DFT results

At the DFT (r2SCAN) level, NaPt2Al (P63/mmc, hexagonal) shows a magnetic moment of 0.00 μ_B/atom.
According to r²SCAN+rVV10, PbBiTe2Br (R-3m, rhombohedral) has a magnetic moment of 0.00 μ_B/atom.
According to DFT (r2SCAN), Li5Cu9Al2Si4 (P-4m2, tetragonal) has a magnetic moment of 0.00 μ_B/atom.
According to r²SCAN+rVV10, NiAs-type MnSe (P63/mmc) has a magnetic moment of 0.00 μ_B/atom.
According to r²SCAN+D4, GaOCl (Pca21) has a magnetic moment of 0.00 μ_B/atom.
At the r²SCAN+U level, SrLaNiRuO4 (I-4m2, tetragonal) shows a magnetic moment of 0.38 μ_B/atom.
According to r²SCAN+U, K2NiIrO6 (C2/m, monoclinic) has a magnetic moment of 0.00 μ_B/atom.
At the r²SCAN+rVV10 level, Tl2BO4F (P-3m1, trigonal) shows a magnetic moment of 0.00 μ_B/atom.
At the r²SCAN+U level, Ac6NiMn5O18 (P-3, trigonal) shows a magnetic moment of 0.70 μ_B/atom.
According to DFT (r2SCAN), LiCa2Ir2 (C2/c, monoclinic) has a magnetic moment of 0.00 μ_B/atom.
According to DFT (PBE), orthorhombic ZnSiN2 (Pna21, orthorhombic) has a magnetic moment of 0.00 μ_B/atom.
According to r²SCAN+U, MnReI2Cl4 (C2, monoclinic) has a magnetic moment of 0.00 μ_B/atom.
According to DFT (PBE), Ge3B2O9 (C2) has a magnetic moment of 0.00 μ_B/atom.
According to r²SCAN+U, Sr2VMoO6 (I4/m, tetragonal) has a magnetic moment of 0.00 μ_B/atom.
According to r²SCAN+U, CaTiGeO5 (C2/c, monoclinic) has a magnetic moment of 0.00 μ_B/atom.
At the r²SCAN+rVV10 level, Cs2KBP2 (R-3m) shows a magnetic moment of 0.00 μ_B/atom.
According to DFT (r2SCAN), NiOs5P (P4/mmm, tetragonal) has a magnetic moment of 0.00 μ_B/atom.
At the r²SCAN+rVV10 level, K2TaNbSe6 (Cm, monoclinic) shows a magnetic moment of 0.00 μ_B/atom.
According to r²SCAN+rVV10, CsMnFeSe3 (C2221, orthorhombic) has a magnetic moment of 0.00 μ_B/atom.
According to r²SCAN+rVV10, orthorhombic PdSe2 has a magnetic moment of 0.00 μ_B/atom.
According to r²SCAN+rVV10, RuP2O7 (P21, monoclinic) has a magnetic moment of 0.00 μ_B/atom.
At the DFT (r2SCAN) level, ZrTa2ReOs2 (P-3m1, trigonal) shows a magnetic moment of 0.00 μ_B/atom.
According to r²SCAN+rVV10, ScGeF5 (Ama2, orthorhombic) has a magnetic moment of 0.00 μ_B/atom.
According to r²SCANh, NaTlO2 (R-3m) has a magnetic moment of 0.00 μ_B/atom.